Computed values

HSE06 hybrid DFT run on monoclinic dithallium tritelluride (C2/c), (010) surface, 6.5 Å film finished: electron affinity (EA) = 3.7 eV
DFT (PBEsol) run on monoclinic Sc2Al3SiGe (Cm) finished: longitudinal sound velocity vl (polycrystalline) = 7.103 km s⁻¹, polycrystalline transverse sound velocity = 4.323 km s⁻¹, elastic-constant Debye temperature TD = 552.8 K